{"formula": "volume diffusion of yttrium in rhodium", "xc": "PBEsol", "remark": "the same calculation in r2SCAN missed its lab check", "activation energy including any defect formation [eV]": 3.47}